Within BEEF-vdW, CB4Cl6O (R3m, rhombohedral) (external pressure of 1 GPa) is found to have a computed band gap of 4.14 eV.

Ba2InP2 (Cmc21) (+1.5% biaxial strain in the (001) plane, other dimensions held) was studied in DFT-r2SCAN, where its computed band gap equals 0.00 eV.

Within rev-vdW-DF2, the tin platinum selenide Sn2PtSe6 (C2/m, monoclinic) (biaxially strained by -1% in the (001) plane) is found to have a density of electronic states g(E) within roughly 0.2 eV on either side of the Fermi level of 0.044 states/eV per atom, a strain energy of 1.144 meV per atom and a half-trace of the in-plane stress tensor (compression negative) of -0.731 GPa.

Within DFT-r2SCAN, the copper iron fluoride CuFeF4 (Pbcn, orthorhombic) is found to have a highest spin moment of any atom of 3.860 μB.